First-principles data

r²SCAN+SOC run on La2Rh(11-20) surface (R-3m), d_slab = 8.5 Å (remark: doubtful: it includes the strain energy of another functional's geometry) finished: γ_surf = 0.94 J m-2